Calculations on ZrSnSe2Te2 in P2/m with r²SCAN+rVV10 yield an average Sn-site bond length (6 nearest neighbors) of 2.877 Å.
Calculations on Se$_3$SnTe$_3$Zr$_2$ in Cm with r²SCAN+rVV10 yield an average Sn-site bond length (6 nearest neighbors) of 2.814 Å.
Calculations on S$_3$Se$_3$SnW$_2$ in Cm with r²SCAN+D3(BJ) yield an average Sn-site bond length (6 nearest neighbors) of 2.618 Å.
Calculations on SSe$_2$Sn$_3$ in C2/c with r2SCAN meta-GGA yield an average Sn-site bond length (6 nearest neighbors) of 2.975 Å.
Calculations on ordered SnS$_{0.25}$Te$_{0.75}$ in C2/m with r2SCAN meta-GGA yield an average Sn-site bond length (6 nearest neighbors) of 3.119 Å.
With r²SCAN+rVV10, we obtain for SSeSn in P2$_1$/m an average Sn-site bond length (6 nearest neighbors) of 2.642 Å.